DFT results

## MgPtPdAu [Pmmm], V_Au× defect, simulation box of 32 atoms
rev-vdW-DF2 results
density of states within about 0.4 eV of the Fermi energy: 0.608 states/eV per atom

## (11-20)-oriented ZnMoN2 surface [P6_3mc], film thickness 7.2 Å
HSE06 results
IP: 4.2 eV

## Co3Cu4 [I4mm]
r2SCAN+rVV10 results
net magnetization: 0.8 μB/atom

## (10-11)-oriented BaZn2Sb2 surface [P-3m1], film thickness 10.5 Å
PBEsol results
surface energy per unit area: 0.3 J/m²

## SrY2Sn9 [P4/mmm], Al_Sn defect (site 1 of 4), sublattice concentration 1/18
r2SCAN-L results
density of states within about 0.4 eV of the Fermi energy: 0.466 states/eV per atom

## Ba2GeO2Te2 [P2_1/m], Ge_i× defect, vs. pure elements, 28 atoms/cell
PBEsol results
formation enthalpy: 2.3 eV

## (001)-oriented TiPtAu surface [P4/nmm], film thickness 8.5 Å
r2SCAN+rVV10 results
surface energy per unit area: 2.1 J/m²

## Pd6Au5In [Immm], V_Pd× defect (next to 7 Au, 1 In and 4 Pd), simulation box of 36 atoms
PBEsol results
density of states within about 0.4 eV of the Fermi energy: 0.551 states/eV per atom

## TiSnPtS6 [Cm], V_S× defect (next to 2 Pt and 1 Ti), vs. pure elements, 27 atoms/cell
r2SCAN results
remark: doubtful: it includes the strain energy of another functional's geometry
formation enthalpy: 1.7 eV

## TaPt2 [I4/mmm], (001) surface, 4.2 Å film
LDA results
work function: 5.8 eV

## PdTe2O5 [C2/c], V_O× defect (site 1 of 3), simulation box of 32 atoms
HSE06 results
avg. 1NN radial relaxation around the defect (+ outward, − inward): -0.320 angstrom
maximum change in position of a host atom: 0.360 angstrom

## Ta3Nb2TiC6 [P1], V_C× defect (site 3 of 6), vs. pure elements, 24 atoms/cell
HSE06 results
remark: doubtful: it includes the strain energy of another functional's geometry
formation enthalpy: 0.5 eV

## RbLiAg2Br4 [I222], Ag_Rb× defect, vs. pure elements, 32 atoms/cell
r2SCAN results
formation enthalpy: 3.9 eV

## (001)-oriented CoNi5 surface [P2/m], film thickness 6.0 Å
r2SCAN results
net magnetization: 1.0 μB/atom

## Pt3Ni5 [C2/m], Au substituting for Ni (next to 9 Ni and 3 Pt), 1 in 15
LDA results
remark: doubtful: it includes the strain energy of another functional's geometry
energy of substitution: 0.4 eV

## (100)-oriented RuNbO4 surface [P-42_1m], film thickness 7.2 Å
r2SCAN+D3(BJ) results
surface energy per unit area: 1.8 J/m²